When an O atom (bonded to 3 In and 1 Zn; 2.69 Å from the defect) at an O vacancy holding one H (charge -1; as H on metal; the missing O was bonded to 3 In; nearest metals In at 2.0 Å, In at 2.2 Å, In at 2.3 Å, Ga at 3.2 Å and Zn at 3.6 Å) in underdense amorphous InGaZnO4 of density 4.75 g/cm³ is calculated with LAK on r2SCAN geometries (remark: such values missed their lab check; a learned potential made the glass; it may ionize in a larger cell; metals trap two of the electrons, and in HSE06 such forms are almost never as stable as charge +1), the ¹⁷O quadrupolar coupling constant C_Q is 1.92 MHz.